Compound & Space group & Method & Result \\
\hline
Dy$_{3}$InS$_{6}$ & Pnnm & r2SCAN meta-GGA & single-crystal elastic constant C44 42.9 GPa; single-crystal elastic constant C55 41.9 GPa; single-crystal elastic constant C66 40.0 GPa \\
Ag$_{2}$BaMg & Pmmn & r2SCAN meta-GGA & single-crystal elastic constant C44 9.1 GPa; single-crystal elastic constant C55 12.3 GPa; single-crystal elastic constant C66 17.3 GPa \\
K$_{2}$Cu(SeO$_{4}$)$_{2}$·6H$_{2}$O & P2$_{1}$/c & r2SCAN meta-GGA & single-crystal elastic constant C44 9.0 GPa; single-crystal elastic constant C55 13.8 GPa; single-crystal elastic constant C66 9.1 GPa; single-crystal elastic constant C15 -5.3 GPa; single-crystal elastic constant C25 -2.5 GPa; single-crystal elastic constant C35 -1.8 GPa \\
AgGa$_{4}$La$_{2}$Pd$_{3}$ & P$\bar{4}$m2 & r2SCAN meta-GGA & single-crystal elastic constant C11 146 GPa; single-crystal elastic constant C12 62.9 GPa; single-crystal elastic constant C13 94.1 GPa; single-crystal elastic constant C33 124 GPa; single-crystal elastic constant C44 31.5 GPa; single-crystal elastic constant C66 4.6 GPa \\
C$_{14}$H$_{19}$NO & Pc & r2SCAN+rVV10 & single-crystal elastic constant C44 10.8 GPa; single-crystal elastic constant C55 4.3 GPa; single-crystal elastic constant C66 4.3 GPa; single-crystal elastic constant C15 -0.1 GPa; single-crystal elastic constant C25 -2.2 GPa; single-crystal elastic constant C35 -1.3 GPa \\
Cu$_{2}$GaRu & P4/mmm & r2SCAN meta-GGA & single-crystal elastic constant C11 227 GPa; single-crystal elastic constant C12 186 GPa; single-crystal elastic constant C13 139 GPa; single-crystal elastic constant C33 251 GPa; single-crystal elastic constant C44 96.1 GPa; single-crystal elastic constant C66 137 GPa \\
ordered Ba$_{1.5}$Sr$_{0.5}$Sb & Immm & r2SCAN+rVV10 & single-crystal elastic constant C44 10.0 GPa; single-crystal elastic constant C55 11.3 GPa; single-crystal elastic constant C66 22.2 GPa \\
YMgInGe2 & P3m1 & r2SCAN meta-GGA & single-crystal elastic constant C11 133 GPa; single-crystal elastic constant C12 38.5 GPa; single-crystal elastic constant C13 34.9 GPa; single-crystal elastic constant C33 115 GPa; single-crystal elastic constant C44 47.9 GPa; single-crystal elastic constant C14 4.3 GPa \\